Simulation summary

When Ni3 cluster on freestanding monolayer MoS<sub>2</sub> with one in 16 top S atoms missing (most stable configuration found, no reaction with the surface) is calculated with DFT (PBEsol) (remark: the same calculation in r2SCAN+rVV10 missed its lab check; each separated part has a vacancy of its own), the E<sub>b</sub>/n relative to isolated adatoms (positive = attractive) is -0.21 eV and the E<sub>detach</sub> (one atom to an isolated adatom) is 0.14 eV. When the surface reaction CHCHCCHCHC_ads → CHCCHCHC_ads + CH_ads over Ni(111) is calculated with harmonic transition-state theory on optB88-vdW//rev-vdW-DF2 (remark: the same calculation in rev-vdW-DF2 missed its lab check on barriers; the barrier may be too low, as DFT didn't follow the whole path), the 200 °C forward rate constant, log10(k/s⁻¹) is 4.9, the 300 °C forward rate constant, log10(k/s⁻¹) is 6.4, the 400 °C forward rate constant, log10(k/s⁻¹) is 7.5 and the common logarithm of the rate constant of the back reaction in s⁻¹ per site, at 300 °C and unit coverages is 3.9. We ran rev-vdW-DF2//r2SCAN+rVV10 on the reaction MoF6 → MoF5* + F* on clean ruthenium (0001) surface (simulation cell cross-section 1.01 nm²) (remark: r2SCAN+rVV10 missed its lab check on barriers) and found that its barrier height measured from the adsorbed state is 0.05 eV and its transition-state energy relative to the separated reactants is -1.45 eV. We ran scalar-relativistic r2SCAN on a pair of neutral Mo and Tl atoms in vacuum (most stable electronic state found, plus sign indicates excess positive charge on the Tl side) and found that its dipole moment at R = 0.4 Å is -3.88 D, its dipole moment at R = 0.45 Å is -1.88 D, its dipole moment at R = 0.5 Å is -3.93 D, its dipole moment at R = 0.6 Å is -5.94 D, its dipole moment at R = 0.7 Å is -5.04 D and its dipole moment at R = 0.8 Å is -4.47 D. We ran dielectric-dependent range-separated hybrid r2SCAN on adjacent S vacancies in the same plane of free-standing monolayer 1T-SnS<sub>2</sub> (remark: such values missed their lab check) and found that its E(+1/+2) - E<sub>VBM</sub> is 1.75 eV, its E<sub>CBM</sub> - E(+1/+2) is 1.83 eV, its ε(+2/+1) − E<sub>vac</sub> is -6.27 eV, its E(-2/-1) - E<sub>VBM</sub> is 3.42 eV, its E<sub>CBM</sub> - E(-2/-1) is 0.17 eV and its ε(-1/-2) − E<sub>vac</sub> is -4.61 eV. When Ni adsorbed on free-standing monolayer 1T-SnSe<sub>2</sub> is calculated with dielectric-dependent range-separated hybrid r2SCAN, the equilibrium charge state at midgap is 1 e, the upper limit of the stable charge-state range is 1 e and the lowest accessible stable charge state q is 0.00 e. We ran DFT (PBEsol) on orthorhombic Pca2_1 ZrO<sub>2</sub> doped with Sn on 6.25% of the cation sites, with uncompensated vacancies on 1.56% of the O sites (at zero stress, one Zr<sub>30</sub>Sn<sub>2</sub>O<sub>63</sub> SQS realization, spatially uniform switching, roles of polar and spacer layers exchanged) (remark: the same calculation in r2SCAN+rVV10 missed its lab check; real films switch at far lower fields) and found that its intrinsic coercive field for forward switching, from the steepest slope of the energy path is 8.9 MV/cm and its intrinsic coercive field for backward switching, from the steepest slope of the energy path is 6.5 MV/cm. We ran r2SCAN+rVV10 on the reaction SiH4(g) → SiH3* + H* (dissociative adsorption) at the two atoms of one dimer (bare Si and bare Si) on clean Ge(001)-2×1, with its top layer of Si (2.56 nm² cell) and found that its R(Si-Si) in the transition-state geometry, new bond is 2.83 Å, its R(H-Si) in the transition-state geometry, new bond is 1.61 Å, its TS bond length of the Si–H bond that is cleaved is 1.70 Å and its lower bound on the imaginary frequency of the transition state is 162 cm-1. When the reaction N(g) → N(surface) on N/Ir(111) with 15.7 N atoms nm⁻² adsorbed on the originally clean surface (0.76 nm^2 surface supercell) is calculated with r2SCAN+rVV10 (remark: this method missed its lab check; a rebuilt layer, which a real surface needn't reach), the avg. reaction energy, zero to current coverage is -4.14 eV. When the adsorbed product of the step O-H* + Ta(NMe2)5 → O-Ta(NMe2)4* + HNMe2 on hydroxylated α-cristobalite SiO<sub>2</sub>(101) (single silanols, 4.9 OH/nm²) (θ = 0.61 nm⁻²) is calculated with r2SCAN on r2SCAN+rVV10 geometries (remark: the product may have lower forms), the ΔE<sub>vac</sub> relative to the adsorbate-free surface is -0.78 eV. We ran r2SCAN meta-GGA on an O atom (bonded to 2 In and 2 Zn; 2.65 Å from the defect) at an O vacancy holding two H (charge +2; as one H on metal and a hydroxyl; the missing O was bonded to 2 In, 1 Ga and 1 Zn; nearest metals Zn at 2.0 Å, Ga at 2.1 Å, In at 2.6 Å, In at 2.7 Å and Ga at 3.3 Å) in amorphous InGaZnO4 of low density (4.75 g/cm³) (remark: not checked against measurements; a learned potential made the glass; without the cell's charged background, about 0.2 eV higher per unit of positive charge; with the core hole its sign may differ) and found that its initial-state O 1s binding energy relative to the average for oxygen in the defect-free film is 0.63 eV and its initial-state oxygen 1s core-electron binding energy minus that of the same atom without the defect is 1.14 eV. We ran ωB97M-V/SMD//B3LYP-D4 on the aqueous cleavage of the Si-N bond of Si(NH2)2F-NHSiH3 (a cluster model of silicon nitride) by water (helped by acetic acid) (microsolvated by 3 extra waters, 1 mol/L etchant, associative route) (remark: this method missed its lab check) and found that its ΔG(isolated reactants → Si–N cleavage TS4) at 25 °C is -8.5 kJ/mol and its ΔG of the product complex vs. separated reactants (25 °C) is -80.0 kJ/mol.